Calculated properties

ordered MgS$_{0.25}$Se$_{0.75}$ (Pm$\bar{3}$m, #221), +0.8% uniaxial strain parallel to [110] by GGA-PBEsol => volume 20 Å3/atom
ZrNbGaC (P$\bar{6}$m2, #187) by PET-MAD-S 1.6 (machine-learned potential) => lowest Γ-point phonon frequency excluding acoustic modes (imaginary reported as negative) 75.14 cm-1
Ca$_2$AgIn (Fm$\bar{3}$m, #225) by OFR2 => electronic density of states near the Fermi level (within about 0.2 eV) 0.626 states/eV per atom, mean Fermi speed 6.671 10⁵ m/s
ordered RbVBr$_{2.5}$Cl$_{0.5}$ (Amm2, #38) by HSE06 hybrid DFT (remark: not the ground state) => cell length a 6.475 angstrom, unit-cell edge length b 7.503 angstrom, cell parameter along the c axis 12.91 angstrom, ρ 3.748 g/cc, average distance from each atom to its closest neighbor 2.815 angstrom